* CsBi (P4/mmm): PET-OMAD-S (machine-learned potential) volume per atom 38.0 Å^3/atom
* ordered Al0.5In0.5P (P-4m2): PBEsol volume per atom 22.7 Å^3/atom